{"formula": "Mg5Pd2Ga5", "sg": "C2/m", "xc": "r²SCAN", "EFG Vzz (Pd) [×10²¹ V/m²]": 3.11, "electric field gradient asymmetry η at the palladium nucleus": 0.17, "absolute value of eQV_zz/h at the palladium nucleus [MHz]": 49.6, "highest nuclear quadrupole resonance frequency of palladium [MHz]": 14.8}
{"formula": "CsLiPtCl6", "sg": "P312", "xc": "r2SCAN+rVV10 shifted to the HSE06 gap", "refractive index in the long-wavelength limit": 1.83, "optical dielectric constant": 3.35, "589 nm refractive index": 1.90, "optical birefringence (λ → ∞)": 0.015, "589 nm birefringence": 0.025, "Abbe number Vd": 16}
{"formula": "FrEuF3", "sg": "Pm-3m", "xc": "r²SCAN", "ħω_p [eV]": 0.82, "root-mean-square Fermi velocity [×10⁵ m/s]": 1.61, "electrical resistivity times electron MFP [×10⁻¹⁶ Ω m²]": 246, "current spin polarisation P [%]": 44}
{"formula": "Th5PSe4", "sg": "I4/mmm", "xc": "r2SCAN+rVV10", "(ρλ)_max (worst transport axis) [×10⁻¹⁶ Ω m²]": 14.2}